Calculated properties

r2SCAN run on HgCdCs2F6 (#225) (remark: doubtful: it includes the strain energy of another functional's geometry) finished: formation energy from the elements = -2.46 eV/atom
TPSS run on Sc9B3In2Sn (P-3m1) (remark: doubtful: it includes the strain energy of another functional's geometry) finished: formation energy from the elements = -0.49 eV/atom
PBEsol run on wurtzite zinc monoselenide finished: formation energy from the elements = -0.66 eV/atom [lab value: ZnSe (F-43m): formation enthalpy = -163 kJ/mol (298 K)]
PET-MAD-S 1.6 (machine-learned potential) run on Na3HF2 (#12) finished: formation energy from the elements = -2.08 eV/atom